## BaScAsO5 (C2/c), neutral Ba interstitial (Ba_i), 32-atom cell, from the pure elements
LDA results
remark: doubtful: it includes the strain energy of another functional's geometry
energy of formation: -0.56 eV

## Sc2GeSe4 (R3m), neutral interstitial Li atom (Li_i), 28-atom cell, from the pure elements
r2SCAN results
remark: doubtful: it includes the strain energy of another functional's geometry
energy of formation: -1.61 eV

## Mg3IrZn8 (P3m1), neutral Zn vacancy defect (Vac_Zn) (site 3 of 4), 36-atom cell, from the pure elements
LDA results
remark: doubtful: it includes the strain energy of another functional's geometry
energy of formation: 0.60 eV

## ordered Mg0.5Zn0.5Ga3 (P4/mmm), neutral Ga vacancy defect (Vac_Ga) (next to 8 Ga and 4 Mg), 32-atom cell, from the pure elements
PET-MAD-S 1.6 (machine-learned potential) results
energy of formation: -0.03 eV